At the r²SCAN level, a B12 C2 Tm1(103) slab (Immm) shows a surface energy σ of 1.84 J/m2.

According to r²SCAN, Rh4O3 (P42/nmc) has an atomic volume of 11.9 Å3/atom.

According to r²SCAN, N3 Ni1 Ti2 V2 (P-3m1) has an atomic volume of 10.1 Å3/atom.

At the r²SCAN level, TlIn3S5 (C2/m) shows a minimum directional electron effective mass of 0.36 mₑ, an electron effective mass in the heaviest direction of 5.85 mₑ, an interband spacing to the next-higher band at the electron band edge of 0.60 eV, a minimum energy separation to the next conduction band for states near the CBM of 0.37 eV, an energy of the lowest opposite-spin conduction state above the conduction band minimum of 0.00 eV and an effective hole mass m_h* along the direction of smallest mass of 1.04 mₑ.